Calculated properties

Task: estimate the DFT-r2SCAN result for TaNbB3 (Amm2) (+1.5% uniaxial strain along [010], other dimensions held).
Answer: ⟨d_NN⟩ 2.053 Å, minimum first-shell coordination distance d_min of Nb 2.379 Å and maximum first-shell bond length around niobium 2.559 Å

Q: What does PBE+U give for Al8 Cu4 Eu1 (I4/mmm, #139)?
A: The net magnetic moment μ is 0.54 Bohr magnetons per atom.

Task: estimate the DFT-r2SCAN result for C8H4P2 (P2_1/c, #14).
Answer: hole eff. mass (directional harmonic avg.) 1.607 m0

Task: estimate the r2SCAN+D3(BJ) result for Br1 Cl1 I1 Y1 (P-1, #2) ([010] axis strained uniaxially by -0.5%).
Answer: maximum first-shell bond length around chlorine 3.461 Å and mean ε_trans 0.265 %

Q: What does HSE06+D3 give for C10H4N2S2 (P-1, #2) (+1% biaxial strain parallel to (010), zero out-of-plane strain)?
A: The calculated VBM–CBM gap is 2.72 eV.

Q: What does BEEF-vdW give for K1 Lu1 Te2 (P6_3/mmc, #194)?
A: The E_form is -1.33 eV/atom.

Measurements on ZnSiP2 (I-42d) find a formation enthalpy of -123.9 kJ/mol.
Q: What does r2SCAN+D3(BJ) give for chalcopyrite-type ZnSiP2 (remark: doubtful: it includes the strain energy of another functional's geometry)?
A: The E_form is -0.40 eV/atom.

Q: What does PET-OMAD-S (machine-learned potential) give for ordered Hf2Te0.5S0.5 (P-6m2, #187) (P-6m2 chemical order, 50% hetero-pairs)?
A: The bulk modulus is 115 GPa.

Measurements on unstrained CdS (zincblende, F-43m) find a band gap of 2.4 eV (300 K, direct).
Task: estimate the DFT-HSE06 result for zinc-blende CdS (F-43m, #216) (shear strain of +2.25% between the [110] and [001] directions).
Answer: calculated VBM–CBM gap 2.05 eV

Task: estimate the DFT-PBEsol result for ilmenite-type ZnTiO3 (R-3, #148).
Answer: C33 261.8 GPa, C44 39.64 GPa, polycrystalline Poisson's ratio ν (Hill average) 0.358, longitudinal wave speed c_L in a polycrystal 7.198 km s⁻¹, transverse elastic wave velocity in the polycrystal 3.382 km s⁻¹ and elastic Debye temperature θ_D 521.6 K

Task: estimate the DFT-r2SCAN result for Ir2 P2 Sr1 (I4/mmm, #139) ([110] axis strained uniaxially by -1.5%).
Answer: a 3.917 Å, c-axis lattice parameter 12.09 Å, theoretical density 9.559 g cm⁻³, ⟨d_NN⟩ 2.531 Å, minimum first-shell coordination distance d_min of Sr 3.240 Å and maximum first-shell bond length around strontium 3.602 Å

Q: What does GW (G₀W₀@r2SCAN) give for ordered MgSe0.8Te0.2 (I4/m, #87)?
A: The calculated VBM–CBM gap is 2.84 eV.

Q: What does AFQMC give for BaMgO2 (P4/mmm)?
A: The cohesive energy per atom is 4.475 eV/atom.

Q: What does DFT-PBEsol give for Pb2 Se1 Te2 Zn1 (I4/mmm, #139)?
A: The lowest q = 0 optical phonon frequency ν_opt (minus sign if imaginary) is -118.1 cm^-1.

Task: estimate the PBEsol+D3(BJ) result for SrN6 (P21/m).
Answer: calculated minimum direct energy gap 3.831 eV

Task: estimate the vdW-DF2 result for InGaSb2 (P3m1).
Answer: E_form -0.12 eV/atom

Q: What does DFT-PBEsol give for Fe1 Mn1 Si2 Y1 (F222, #22) (at a pressure of 3 GPa)?
A: The a is 5.394 Å, the unit cell dimension b is 9.940 Å, the c-axis lattice parameter is 16.27 Å, the theoretical density is 5.843 g cm⁻³, the ⟨d_NN⟩ is 2.412 Å and the minimum first-shell coordination distance d_min of Fe is 2.269 Å.

Q: What does DFT-HSE06 give for Ta2 V1 (I4/mmm, #139)?
A: The DOS near E_F (about ±0.2 eV) is 1.198 states/eV per atom, the average Fermi velocity is 4.758 10⁵ m/s, the VRH shear modulus G is 47.99 GPa, the VRH-averaged elastic modulus E is 133.4 GPa, the C11 is 302.4 GPa and the C12 is 135.3 GPa.

Q: What does optB86b-vdW give for Cr2MoVN4 (P-6m2)?
A: The DOS near E_F (about ±0.2 eV) is 0.514 states/eV per atom.

Q: What does DFT (LDA) give for Al2TeS4 (C2/m)?
A: The CBM effective mass is 0.38 m0.

Task: estimate the PET-OMat-S (machine-learned potential) result for Tl2PuCl6 (P-3m1) (remark: without LO-TO splitting).
Answer: maximum zone-center phonon frequency (no LO-TO splitting) 285 cm^-1

Q: What does rev-vdW-DF2 give for Hf4WSe6Te4 (P3m1)?
A: The atomic volume is 25.8 Å3/atom.

Q: What does DFT-HSE06 give for Nb5 Ni2 (I4/mmm, #139)?
A: The atomic volume is 15.8 Å3/atom.

Q: What does DFT-r2SCAN give for tetragonal CsPbI3?
A: The transverse elastic wave velocity in the polycrystal is 1.194 km s⁻¹ and the elastic Debye temperature θ_D is 108.3 K.